[rev-vdW-DF2] HP1-SiS2 (space group P21/c): mean electron mass = 0.56 m_e
[r2SCAN] tetragonal Tl2TeCl4Br2 (space group I4/mmm, No. 139): mean electron mass = 0.51 m_e
[LDA] monoclinic C6HF5O (space group Cc, No. 9): mean electron mass = 0.99 m_e
[HSE06+D3] monoclinic C6Cl6 (space group P2_1/c, No. 14), under biaxial strain of +0.5% in the (100) plane (remark: doubtful): mean electron mass = 3.64 m_e
[PBEsol] orthorhombic HgZn3Se2Te2 (space group Pmm2, No. 25) (remark: doubtful: the gap is so narrow that the bands may be inverted): mean electron mass = 0.04 m_e
[PBEsol] tetragonal PtS (space group P4_2/m, No. 84), strained +1.5% in shear between [100] and [001] (remark: doubtful: the gap is so narrow that the bands may be inverted): mean electron mass = 0.78 m_e
[PBEsol] trigonal RbLiMoO4 (space group P31c, No. 159), under biaxial strain of -0.5% in the (0001) plane (remark: doubtful): mean electron mass = 4.41 m_e
[SOGGA] monoclinic K4InBrCl4 (space group Cm, No. 8), under biaxial strain of +2.4% in the (001) plane, other dimensions fixed (remark: doubtful): mean electron mass = 0.68 m_e